Within HISS, the (100) SnCdK2S4 surface (#5) (14.2 Å thin film) is found to have a conduction band minimum below the vacuum level of 3.37 eV.

Within r2SCAN, Cd substituting for Ge in α-quartz GeO2 (P3121) (16.7% Cd) is found to have a total spin moment per cell of 2 Bohr magnetons and a largest local spin magnetic moment μ_spin of 0.489 Bohr magnetons.